{"formula": "MgGa2SiN4", "sg": "I-42m", "xc": "HSE06 with spin-orbit coupling where it matters, at 300 K", "HSE06 hole DOS mass [m_0]": 1.77}
{"formula": "Zn4Te3S", "sg": "Pmm2", "xc": "HSE06 with spin-orbit coupling where it matters, at 300 K", "HSE06 hole DOS mass [m_0]": 0.45}
{"formula": "chalcopyrite CuGaS2", "sg": "I-42d", "xc": "HSE06 with spin-orbit coupling where it matters, at 300 K", "HSE06 hole DOS mass [m_0]": 0.88}
{"formula": "In2SiS4", "sg": "C2/m", "xc": "HSE06 with spin-orbit coupling where it matters, at 300 K", "HSE06 hole DOS mass [m_0]": 1.18}
{"formula": "Ba2Cu2HfSe5", "sg": "C2/m", "xc": "HSE06 with spin-orbit coupling where it matters, at 300 K", "HSE06 hole DOS mass [m_0]": 0.55}
{"formula": "Tl2MgSiSe4", "sg": "I-42m", "xc": "HSE06 with spin-orbit coupling where it matters, at 300 K", "HSE06 hole DOS mass [m_0]": 1.18}
{"formula": "BiInSe", "sg": "Pnma", "xc": "HSE06 with spin-orbit coupling where it matters, at 300 K", "HSE06 hole DOS mass [m_0]": 0.87}
{"formula": "Pb2GeTeSe2", "sg": "P3m1", "xc": "HSE06 with spin-orbit coupling where it matters, at 300 K", "HSE06 hole DOS mass [m_0]": 0.58}
{"formula": "Cu3SbSe3", "sg": "Pnma", "xc": "HSE06 with spin-orbit coupling where it matters, at 300 K", "HSE06 hole DOS mass [m_0]": 0.66}
{"formula": "BaCaTe4", "sg": "P4/nbm", "xc": "HSE06 with spin-orbit coupling where it matters, at 300 K", "HSE06 hole DOS mass [m_0]": 0.46}
{"formula": "ZnBe2Te3", "sg": "Cc", "xc": "HSE06 with spin-orbit coupling where it matters, at 300 K", "HSE06 hole DOS mass [m_0]": 0.62}
{"formula": "Ag2GeSe2S", "sg": "Cmc21", "xc": "HSE06 with spin-orbit coupling where it matters, at 300 K", "HSE06 hole DOS mass [m_0]": 1.27}